Calculated properties

* gadolinium-doped HfO<sub>2</sub> in the polar Pca2_1 phase, Gd on 6.25% of cation sites with compensating V_O on 1.56% of O sites, one Hf<sub>30</sub>Gd<sub>2</sub>O<sub>63</sub> quasi-random supercell as a single-domain (111) film, equibiaxial strain of +2%, Voigt axes set with 1 on the long axis and 3 on the polarization vector counted from the fluorite structure: r2SCAN+rVV10 frozen-ion piezoelectric constant e33 0.56 C m⁻², ion-relaxation contribution to e33 -2.06 C m⁻², clamped-ion elastic constant C33 424 GPa
* amorphous InGaZnO4 of low density (5.53 g/cm³), Ga atom (bonded to 4 O; to 5 O without the defect; 2.46 Å from the defect) at an O vacancy holding one H (charge +1; as H on metal; the missing O was bonded to 3 Ga and 1 Zn; nearest metals Ga at 2.1 Å, Zn at 2.2 Å, Ga at 2.4 Å, Ga at 2.5 Å and Ga at 3.1 Å): DFT (r2SCAN) (remark: not checked against measurements; a learned potential made the glass; the structure isn't a minimum in HSE06; without the cell's charged background, about 0.2 eV higher per unit of positive charge; with the core hole its sign may differ) initial-state ΔBE(Ga 1s) vs. the Ga mean in the defect-free film 0.05 eV, initial-state Ga 1s core-level binding energy shift relative to the same atom in the defect-free structure -0.04 eV
* α-cristobalite SiO<sub>2</sub>(101) surface with 4.9 single silanol groups per nm², N atom (in C6H19HfInN3O2; bonded to 2 C, Hf and In) of the adsorbed product of the step In-O-H* + Hf(NMe2)4 → In-O-Hf(NMe2)3* + HNMe2 (earlier: InMe3 binds at O-H and loses Me as CH4, then H2O replaces the grafted group's Me with OH, releasing CH4 (twice)), θ = 0.61 nm⁻²: r2SCAN on r2SCAN+rVV10 geometries (remark: the product may have lower forms) Q<sub>Bader</sub> of N (ground state) -1.30 e, Bader charge of N with the core hole (hole charge included) -1.22 e, screening electrons gained by the adsorbate with the core hole (Bader count, which overstates charge transfer) 0.11
* O vacancy with added N near the amorphous HfO<sub>2</sub>/amorphous In<sub>3</sub>GaZn<sub>2</sub>O<sub>8</sub> interface, a-HfO<sub>2</sub> side of interface 1, d = 0.1 Å: HISS (remark: one site in one model; a metastable level in HSE06; the same calculation in HSE06 missed its lab check) (+2/+1) charge transition level above the VBM of amorphous In<sub>3</sub>GaZn<sub>2</sub>O<sub>8</sub> 1.60 eV, (+1/0) charge transition level above the VBM of amorphous In<sub>3</sub>GaZn<sub>2</sub>O<sub>8</sub> 2.47 eV, (0/-1) charge transition level above the VBM of amorphous In<sub>3</sub>GaZn<sub>2</sub>O<sub>8</sub> 2.19 eV
* reaction Ir(C2H4)2(acac)(g) + 7 HCOOH(g) → Ir(s) + 16 CO(g) + 29/2 H2(g), acac: acetylacetonate: ωB97M(2) with measured sublimation enthalpies (remark: the same calculation in ωB97M-V missed its lab check) 298 K reaction enthalpy 12.49 eV
* aqueous reaction in which the HO<sub>2</sub>⁻ anion oxidizes the germanium–silicon bond of the SiGe model cluster Ge(SiH<sub>3</sub>)(OH)<sub>2</sub>-SiH<sub>3</sub>, 3 extra explicit H2O, [etchant] = 1 M, multistep oxidation pathway: LC-ωPBE-D3(BJ)/SMD//B3LYP-D4 (remark: this method missed its lab check; the change with temperature is unreliable; another path, with a much lower barrier, may be taken instead; ωB97M-V's barriers for Ge and SiGe are far above those from measured etch rates) log₁₀(k<sub>TST</sub>/s⁻¹) per bond (80 °C, [etchant] = 1 M) 1.9
* bare Al(111), F atom (in F5Mo; bonded to Mo, and to Al of the surface; one of 4 alike) of the adsorbed product of the step MoF6 → MoF5* + F*, coverage 0.91 per nm²: r2SCAN ΔSCF on r2SCAN+rVV10 geometries (remark: not checked against measurements; the product may have lower forms) F 1s core-electron binding energy shift (ΔCEBE) relative to F bound to Mo in an isolated MoF<sub>6</sub> molecule once the adsorbate-free substrate's work function is added -3.69 eV, initial-state F 1s chemical shift referenced to Mo-bonded F in the free MoF<sub>6</sub> molecule, after adding the surface's pre-adsorption work function -1.57 eV, electronic relaxation part of the work-function-corrected fluorine 1s XPS shift vs. F attached to Mo in MoF<sub>6</sub> vapour (Φ of the adsorbate-free surface added) -2.12 eV
* a-HfO<sub>2</sub> (6.7 OH/nm²), reaction [C2H5S]* + Hf(NMe2)4 → NMe2* + [C2H5S]Hf(NMe2)3 (Hf(NMe2)4 = tetrakis(dimethylamido)hafnium) at a full inhibitor layer of ethanethiol (bound by EtSH + OH* → C2H5S* + H2O; 3.3 per nm²), 1.19 nm² surface unit cell: rev-vdW-DF2//r2SCAN+rVV10 (remark: not checked against measurements; one patch of a glass that a learned potential made) reaction energy to the fully separated products, referenced to the separated reactants 0.17 eV
* gas-phase reaction InMe2(OMe) → InMe(OMe) + Me: a collision-limit estimate on ωB97M-V//PBE0-D3(BJ) (remark: not checked against measurements) log10 k<sub>∞</sub> (s⁻¹), upper bound, 200 °C -10.7, log10 k<sub>∞</sub> (s⁻¹), upper bound, 300 °C -5.6, log10 k<sub>∞</sub> (s⁻¹), upper bound, 400 °C -2.0
* 4H-SiC [P63mc], Mg on Si's site, 4H polytype, charge -2, on the Si site with 4 C at 1.88 to 1.89 Å, atom: C with 3 Si at 1.81 Å and 1 Mg at 2.08 Å, 2.1 Å from the defect: DFT (r2SCAN) QTAIM atomic charge of C in the ground state -2.76 e, shift in the QTAIM atomic charge of C from its value in the defect-free crystal -0.03 e
* free-standing (101) slab of polar orthorhombic (Pca21) Hf<sub>0.5</sub>Zr<sub>0.5</sub>O<sub>2</sub> with 8 cation layers, polar axis along c, alternating Hf/Zr layers, 1 F⁻ added to the positive face and 1 F substituted for O on the negative face per 1×2 cell (74 Å²): r2SCAN+rVV10 (remark: not checked against measurements) separation of cation layers 1 and 2 (layer 1 at the face with positive polarization charge) 1.401 Å, separation of cation layers 2 and 3 (layer 1 at the face with positive polarization charge) 1.991 Å, separation of cation layers 3 and 4 (layer 1 at the face with positive polarization charge) 1.772 Å, separation of cation layers 4 and 5 (layer 1 at the face with positive polarization charge) 1.847 Å, separation of cation layers 5 and 6 (layer 1 at the face with positive polarization charge) 1.801 Å, separation of cation layers 6 and 7 (layer 1 at the face with positive polarization charge) 1.928 Å
* β-Si<sub>3</sub>N<sub>4</sub>, V<sub>N</sub>–Si<sub>N</sub> complex, q = -3, S = 1/2, 3-fold and 3-fold coordinated N sites with mean Si–N distances of 1.74 and 1.74 Å, approximate C1 symmetry: r2SCAN on HSE06 geometries total nitrogen spin population 0.28 electrons, total silicon spin population 0.72 electrons
* MgO [Fm-3m], Pd<sub>Mg</sub> center: G0W0 from r2SCAN + r2SCAN relaxation energies (remark: less sure for a partly filled d or f shell; the host's gap may be too narrow; a doubtful quasiparticle; not converged with the cell's size; not checked against measurements) trap level E<sub>t</sub> − E<sub>v</sub> (-2/-1) 6.90 eV
* (0001) face of ruthenium with 25% of its hcp hollows filled by oxygen in a 2×2 superstructure, C atom (in C9H9O3Ru; bonded to 2 H and C, and to Ru of the surface) of the adsorbed product of the step Ru(dmbd)(CO)3 → C9H9O3Ru* + H* (Ru(dmbd)(CO)3 dissociates at a C-H bond of one of the diene's methyls; dmbd = 2,3-dimethylbutadiene), θ = 0.99 nm⁻²: RPBE ΔSCF on r2SCAN+rVV10 geometries (remark: not checked against measurements; the product may have lower forms) core-level C 1s binding-energy shift (relative to C bonded to 2 H, C and Ru in gaseous Ru(dmbd)(CO)3, after adding the adsorbate-free surface's work function) -1.56 eV
* outward diffusion of F at the Al/Sc-terminated Al3Sc(111) surface, 1.1 F atoms/nm², from its most stable site 2.15 to 4.3 Å deep to that up to 2.15 Å deep: BEEF-vdW on rescaled rev-vdW-DF2 geometries (remark: not checked against measurements) overall activation energy (no ZPE) 0.13 eV
* bare CoSi2(111), ending in a Si-Co-Si trilayer, surface Co atom (bonded to 7 Si, and to Cl of the adsorbate; 0.5 Å below the adsorbate-free surface's top heavy atom) beside reacted WCl5 (split into Cl2W (on Co and Si), 2 × Cl (on Si) and Cl (on Co and Si)), coverage 0.91 per nm²: PBEsol ΔSCF on r2SCAN+rVV10 geometries (remark: its lab check passed, but had no case like this; its calibration, in a metal, may not carry over; other products may be lower) Co 2p3/2 core-level binding energy (CLBE, Fermi-level reference, aligned to one measured peak) 778.40 eV
* TiHF<sub>2</sub>⁻ + F dissociation channel of isolated TiHF<sub>3</sub>⁻: ωB97M-V//ωB97X-D3(BJ) (remark: not checked against measurements) D(0 K) 6.37 eV
* the aqueous equilibrium [PtCl5(H2O)]⁻ + Cl⁻ ⇌ [PtCl6]²⁻ + H2O: PBE0-D3(BJ)/SMD//B3LYP-D4 with no outer waters (remark: the same calculation in ωB97M-V/SMD missed its lab check; the method's mean absolute error on like measurements is 8.8 log units) log K for binding at 25 °C 9.3
* a shorted capacitor of polar (Pca21) Hf0.5Zr0.5O2 (001) between Hf-ended HfN(111) electrodes, 8 cation planes thick, ordered alloy, rock-salt HfN strained to fit the film, abrupt single-domain model, polarization counted from cubic fluorite: LDA on r2SCAN+rVV10 geometries (remark: not checked against measurements; the electrode is strained by up to 5.3%; the film became distorted at an interface) E<sub>⊥</sub> in the film (normal to the film plane, negative if opposing P) -1.5 MV/cm
* nitrogen substituting for oxygen in amorphous Ga<sub>2</sub>O<sub>3</sub>, charge state 0, N–Ga bond lengths 1.90, 1.95 and 2.00 Å: DFT (r2SCAN) (remark: a learned potential made the glass) net charge on that N (Bader partitioning) -1.18 e
* LiNbO3-type LiTaO<sub>3</sub>, P<sub>O</sub> center: hybrid DFT (HSE06) d<sub>NN</sub>(P–O) at q = +7 1.53 Å, P displacement from the ideal lattice site, charge state +7 2.08 Å, d<sub>NN</sub>(P–O) at q = +5 1.52 Å, P displacement from the ideal lattice site, charge state +5 1.41 Å, d<sub>NN</sub>(P–O) at q = +3 1.62 Å, P displacement from the ideal lattice site, charge state +3 1.37 Å
* Si vacancy on Ni/Si-terminated δ-Ni2Si(001), ideal surface with the energetically preferred termination: RPBE (remark: not checked against measurements; its lowest form is Si vacancy plus Ni vacancy plus Ni adatom; a lower form of the defect may exist; may not be converged with the cell's size; this ideal face wouldn't be stable in equilibrium) ΔE<sub>f</sub>^eff vs. stoichiometric bulk at 300 °C -0.21 eV
* F atom transfer from adsorbed SiHF<sub>3</sub> to the Si-terminated (112) surface of tetragonal WSi<sub>2</sub>, leaving SiHF<sub>2</sub>*: rev-vdW-DF2 F–Si distance in the transition state, breaking bond 1.79 Å, ν<sub>imag</sub> of the transition state (magnitude, slab frozen) 131 1/cm, Bader charge on the adsorbate in the transition state (net) -0.38 e, zero-point energy correction to the forward activation energy -0.04 eV
* clean (10-10) surface of AlN, reaction SiMe3(NMe2) → SiMe3* + NMe2* (dissociative adsorption), surface cell area 0.93 nm²: ωB97M-V//r2SCAN+rVV10 (remark: r2SCAN+rVV10 missed its lab check on barriers) ΔE‡ (from the adsorbed state) 0.34 eV, TS energy vs. separated reactants -1.71 eV, backward reaction barrier 1.12 eV
* the gas-phase dissociation As(iPr)Cl2 → As(iPr)Cl + Cl: r2SCAN-D4//ωB97X-D3(BJ) (remark: not checked against measurements) bond cleavage energy at 0 K 3.34 eV
* gaseous Hf(MeCp)⁻, triplet, anion of: (methylcyclopentadienyl)hafnium: ωB97X-D3(BJ) (remark: a ground state's spin is unsure; more diffuse functions might bind the anion more) shortest Hf–C bond length (central atom to ligand) 2.420 Å, maximum Hf–C distance (central atom to ligand) 2.434 Å
* first transition state in the aqueous cleavage of the Ge-O bond of Ge(OH)2F-OGe(OH)3 (a cluster model of GeO2) by H2O2 (keeping its O-O bond), 3 further explicit waters, etchant at 1 mol/L, associative path; at this point: Ge-O forms and H transfer: ωB97M-V/SMD//B3LYP-D4 Wiberg bond index (WBI) for the Ge-O bond to the departing group 0.77, IAO atomic charge at the Ge centre 1.85 e, partial charge on the leaving oxygen from intrinsic atomic orbital analysis -0.91 e, Ge-O Wiberg bond order (forming bond) 0.06
* Rh [Fm-3m], Sc<sub>Rh</sub> center: DFT-PBEsol (remark: this method missed its lab check) relaxation volume 3.9 Å^3, strain derivative of the formation energy under tensile biaxial strain in the (111) plane -105 meV/%, dE_f/dε (uniaxial stress ∥ [100], tensile ε > 0) -28 meV/%
* amorphous InZnO_x (In/Zn = 2/1), O atom (bonded to 4 In; 2.96 Å from the defect) at an O vacancy holding one H (charge -1; as H on metal; the missing O was bonded to 3 In; nearest metals In at 1.5 Å, In at 2.1 Å, In at 2.4 Å, Zn at 2.4 Å and In at 3.6 Å): HSE06 on r2SCAN geometries (remark: such values missed their lab check; a learned potential made the glass; it may ionize in a larger cell; metals trap two of the electrons, and in HSE06 such forms are almost never as stable as charge +1; includes a lasting rearrangement of the glass) ¹⁷O NMR quadrupolar coupling parameter C_Q 1.13 MHz
* Cp adsorbed on Si-terminated Mo3Si(110): RPBE//rev-vdW-DF2 (remark: the same calculation in rev-vdW-DF2 missed its lab check) formation energy ΔE<sub>f</sub> with respect to gaseous CH<sub>4</sub> and H<sub>2</sub> 6.61 eV
* GaSb [F-43m], four-layer hexagonal inclusion on (111), for the pair of interfaces, repeat distance 57 Å: HSE06 on r2SCAN geometries (remark: not checked against measurements; a shift away from the gap comes only from the repetition) theoretical band-gap shrinkage 0.028 eV, valence band maximum relative to that of the perfect crystal 0.045 eV, conduction band minimum relative to that of the pristine bulk 0.017 eV
* wurtzite GaN, V<sub>N</sub>–As<sub>N</sub> complex, charge state -1: DFT (r2SCAN) mean Bader charge on 2 Ga atoms at 3.4 Å from the defect centre 1.40 e, Bader charge of one N atom 4.1 Å from the defect center -1.62 e, mean Bader charge on 2 N atoms at 4.2 Å from the defect centre -1.61 e, mean Bader charge on 2 N atoms at 4.4 Å from the defect centre -1.60 e